First-principles data

Formula	Symmetry	Case	Theory	Result
Li4MoCrO8	Amm2	-0.8% uniaxial strain along [010]	MACE-MPA-0 (machine-learned potential)	V/N 11.9 Å³/atom
TaNO	C2/m	+1.6% biaxial strain in the (001) plane, other dimensions held	PBEsol	CBM effective mass 1.21 m₀
Li$_2$AuTi	P4/mmm, No. 123	-	PBEsol	heat of formation 0.02 eV per atom
CuAlW2O8	C2/c	-	PBEsol	V/N 10.4 Å³/atom
Ni$_3$CoSi$_8$	Cmmm, No. 65	-2% [001] uniaxial strain	PBE	distance from silicon to the furthest atom in its first coordination sphere 2.732 Å; mean lateral strain ε$_{lat}$ 0.611 %
Zn$_3$Cd$_3$S$_5$Se	Pmm2, No. 25	12 GPa	PBEsol	theoretical band gap 0.00 eV
SnSi$_2$Ge$_3$	I-4m2, No. 119	+0.75% equibiaxial strain in (001)	PET-OMat-S (machine-learned potential)	V/N 24.6 Å³/atom
SrCaHf2O6	P4/mmm	-	PBEsol	V/N 13.6 Å³/atom